Calculated properties

With r2SCAN+D3(BJ)-ATM, we obtain for 2H-WSe2 [P63/mmc] (-3.6% biaxial strain in the (0001) plane, other dimensions held) a lowest optical phonon at the zone centre (negative if imaginary) of 24.00 cm⁻¹.
Calculations on wurtzite aluminum antimonide [P6₃mc] (at 0.5 GPa) with DFT-PBE yield a lowest optical phonon at the zone centre (negative if imaginary) of 46.47 cm⁻¹.
With PET-OMat-S (machine-learned potential), we obtain for WSi₃O₈ [C2/m] a lowest optical phonon at the zone centre (negative if imaginary) of 171.0 cm⁻¹.
Calculations on Nb₄Ta₃C₇ [C2/m] with MACE-MPA-0 (machine-learned potential) yield a lowest optical phonon at the zone centre (negative if imaginary) of 89.91 cm⁻¹.
With PET-OMAD-S (machine-learned potential), we obtain for ordered CdS₀.₅Te₀.₅ [P3m1] a lowest optical phonon at the zone centre (negative if imaginary) of 27.51 cm⁻¹.
Calculations on Si₃Ge₂Sn [P3m1] with DFT-PBEsol yield a lowest optical phonon at the zone centre (negative if imaginary) of 52.49 cm⁻¹.
Calculations on potassium lutetium sulfide [R3̄m] (at 1 GPa) with DFT-PBEsol yield a lowest optical phonon at the zone centre (negative if imaginary) of 106.7 cm⁻¹.
Calculations on ordered Hf₀.₅Ti₀.₅N [P4/mmm] (+1.6% uniaxial deformation along [110], cell otherwise fixed) with DFT-r2SCAN yield a lowest optical phonon at the zone centre (negative if imaginary) of 197.1 cm⁻¹.